{"compound": "W-W contact between bcc (001) faces with interfacial F at 8.3 at/nm²", "system": "bottom layer named first, in-plane close-packed directions parallel", "method": "r²SCAN", "remark": "an idealized interface", "mean Bader charge of the interlayer's F atoms [e]": -0.74, "shortest F-W distance [Å]": 2.02}
{"compound": "the fcc Ir(001) / 6.8 F atoms per nm² / fcc Ir(001) junction", "system": "listed from the bottom up, close-packed rows parallel", "method": "r²SCAN", "remark": "an idealized interface; a lower structure may exist", "mean Bader charge of the interlayer's F atoms [e]": -0.59, "shortest F-Ir distance [Å]": 1.99}